DFT results

According to DFT (r2SCAN), the (110) Pb₃SSeTe surface (P2₁/m) (film 7.7 angstroms in thickness) has an ionization potential of 4.85 eV.
According to hybrid DFT (HSE06), Sm₂O₂S (P-3m1) (remark: doubtful) has a theoretical band gap of 2.40 eV.
According to PET-MAD-S 1.6 (machine-learned potential), PdSbF₆ (Fm-3m) has a volume of 18.7 Å³ per atom.
According to MACE-MPA-0 (machine-learned potential), TaPt (P4/nmm) has a shear modulus (Hill average) of 78.52 GPa, a Young's modulus (Hill average) of 210.7 GPa, an elastic constant C11 of 270.2 GPa, an elastic constant C12 of 211.8 GPa, an elastic constant C13 of 169.3 GPa and an elastic constant C33 of 356.9 GPa.
At the DFT-PBEsol level, BaVAs₂O₈ (C2/m) shows a lowest optical phonon at the zone centre (negative if imaginary) of 44.62 cm⁻¹.
At the DFT-PBEsol level, neutral V_Nb (site 2 of 3) in TaNb₃O₁₀ (P1) (relative to the pure elements, supercell of 28 atoms) shows a formation energy of 12.45 eV.
According to DFT-PBEsol, V2Fe5Pt (C222) (remark: doubtful) has a theoretical band gap of 0.00 eV.
At the GFN1-xTB (tight binding) level, W₃Se₅Te (Cm) (remark: doubtful: it relaxed to a cell whose proportions differ from the given one's by over 8%) shows a hole mass (harmonic mean over directions) of 0.508 m_e and a highest zone-centre vibration of the computed cell of 306.2 cm⁻¹.
At the DFT-PBEsol level, Fe₂NiB (Pnma) shows a lattice constant a of 5.273 Å, a lattice constant b of 6.503 Å, a lattice constant c of 4.347 Å, a density of 8.074 g/cm³, a mean distance to the nearest neighbour of 2.037 Å and a shortest distance between two atoms of 2.013 Å.
According to DFT-PBEsol, neutral V_Ge (site 3 of 4) in Rh₃IrGe₄ (Pm) (relative to the pure elements, supercell of 32 atoms) has a formation energy of 3.39 eV.
According to HSE12s, WMoS3Se (P2/m) has a theoretical smallest direct gap of 1.815 eV.
At the AM05 level, the (010) LaCoC₂ surface (Cc) (film 5.4 angstroms in thickness) (remark: doubtful: it includes the strain energy of another functional's geometry) shows a surface energy of 1.44 J/m².